{"formula": "hydroxylated monoclinic HfO2(-111), with 2.3 terminal OH and 2.3 bridging OH per nm²", "case": "Ta atom (in C12H29N3Ta; bonded to 3 N, and to 2 O of the surface) of the adsorbed product of the step O-H* + Ta(NtBu)(NEt2)3 → O-Ta(NtBu)(NEt2)2* + HNEt2, coverage 0.76 per nm²", "xc": "HSE06 ΔSCF on r2SCAN+rVV10 geometries", "remark": "its lab check passed, but had no case like this; its calibration, in a metal, may not carry over; the product may have lower forms; less sure for a transition metal in a compound", "Ta 4f7/2 core ionization energy (relative to the vacuum level of the surface with no adsorbate, calibrated using one experimental peak) [eV]": 30.01}
{"formula": "Ru(0001) with one fcc-bound H atom per top-layer Ru atom", "case": "Ta atom (in C16H40N4Ta, which has no bond to the surface; bonded to 4 N) of reacted Ta(NtBu)(NEt2)3 (turned into C16H40N4Ta (with H from the slab, with no bond to the surface)), coverage 0.63 per nm²", "xc": "PBEsol ΔSCF on r2SCAN+rVV10 geometries", "remark": "its lab check passed, but had no case like this; its calibration, in a metal, may not carry over; other products may be lower; a charge-transfer final state, so the main line may lie higher; less sure for a transition metal in a compound", "Ta 4f7/2 core-level binding energy relative to E_F (calibrated against one experimental peak) [eV]": 24.48}